[DFT-r2SCAN] SrUS3 in Pnma: shortest U–S bond length = 2.70 Å, shortest Sr–S bond length = 2.93 Å
[DFT-r2SCAN] RaY2Si3O10 in P21/m: E_hull = 0.0 meV per atom, atomization energy per atom = 6.68 eV per atom, theoretical density = 4.88 g cm⁻³, formation energy E_f calculated with spin–orbit coupling (SOC) = -3.427 eV per atom